First-principles data

Compound & Space group & Case & Method & Remark & Result \\
\hline
amorphous SiO$_{2}$ sandwiched between Ru(0001) electrodes with 1.1 additional O atoms/nm² & - & O atom (bonded to 1 Si at 1.66 Å, 1 Al at 1.88 Å and 1 Ru at 2.20 Å; bonded to the added Al; 1.6 Å into the amorphous SiO2 from the electrode's outer plane) at Al on Ru's site (in the electrode's outer plane) in a stack & LAK ΔSCF on r²SCAN geometries & atoms' shifts narrowly missed their lab check; one small model of the interface; the shift's zero is unsure by a few tenths of an eV & O 1s core-level shift relative to the mean binding energy 3 to 5.5 Å from the metal in defect-free amorphous SiO$_{2}$ -1.59 eV \\
GaP & - & point defect Sb$_{Ga}$, net spin 1 μB at charge +1 and 0 μB at charge 0 & r²SCAN & such energies were too low in their lab check & vertical emission energy for radiative capture of an electron by the defect in charge state +1 0.54 eV; vertical optical ionization energy, electron to the conduction band, initial charge state 0 1.00 eV; photon energy of vertical emission on hole capture at charge 0, if radiative 0.85 eV; vertical absorption energy for exciting a valence band electron to the defect at charge +1 1.31 eV \\
amorphous InGaZnO4 & - & O atom (bonded to 1 In, 1 Ga and 1 Zn; 3.40 Å from the defect) at an O vacancy with one H 3.5 Å away (charge -1; as H on metal; the missing O was bonded to 3 In and 1 Zn; the metals nearest to the vacant site are Zn at 1.5 Å, Zn at 1.7 Å, Zn at 1.8 Å, Zn at 2.4 Å and Zn at 3.2 Å) & LAK on r²SCAN geometries & such values missed their lab check; a learned potential made the glass; metals trap two of the electrons, and in HSE06 such forms are almost never as stable as charge +1; includes a lasting rearrangement of the glass & electric quadrupole coupling constant C_Q of the O-17 nucleus 4.28 MHz \\
Zn impurity at the Ru(0001)/Ti(0001) CSL interface & - & one solute atom per 1.01 nm², matched at 16:13 surface cells, rotated by 13.9°, Ti strained by 2.2% and 2.2% & PBEsol & not checked against measurements; an idealized interface, with no sites tried inside the Ti & E$_{seg}$ at the most favorable segregation site, relative to a substitutional site in bulk Ru (negative if bound) -0.58 eV \\
hydrogen-occupied oxygen vacancy (one H) in a-Al-Sn-Zn-O, metal atomic ratio Al:Sn:Zn = 1:2:4 & - & mean over sites & HSE06 & a learned potential made the glass; not checked against measurements & H incorporation energy per atom in the vacancy, referenced to H$_{2}$ gas, charge 0 when empty and +1 when filled, Fermi level at the CBM (negative is favorable) -0.24 eV; H incorporation energy per atom in the vacancy, referenced to H$_{2}$ gas, charge +2 when empty and +1 when filled, Fermi level at the CBM (negative is favorable) -0.62 eV \\
TiC & Fm$\bar{3}$m & (211) slab, 15.9 Å slab, relaxed in the 1×1 cell, a cut that shares one atomic plane's atoms between the two sides, with C outermost on one side and Ti on the other, on the side cut with C outermost, for the outermost C atom & r²SCAN & may depend on the slab's thickness; r2SCAN probably overstates the clean faces' magnetism; the clean faces are a reconstruction, which may need heat to form & z − z$_{bulk}$ (z along the outward surface normal) -0.32 Å; lateral displacement relative to the bulk-terminated position 1.82 Å; net Bader charge -0.77 e; nearest-neighbour C-C distance 1.286 Å; local magnetic moment 0.00 Bohr magnetons \\
C diffusion along the coincidence interface of Rh(111) with TiN(001) & - & matched at 16:11 surface cells, rotated by 4.3°, TiN strained by 2.4% and -0.8% & r²SCAN & this method missed its lab check; an idealized interface & ΔE$_{seg}$ (reference: most stable solute site in bulk Rh, negative = segregation favored) -0.66 eV \\
am-Ga$_{2}$O$_{3}$ & - & hydroxyl's O at interstitial H (charge +1) & r²SCAN ΔSCF & a learned potential made the glass; some sites include a lasting rearrangement of the glass & O 1s ΔBE spread (1σ over 31 sites) 0.34 eV \\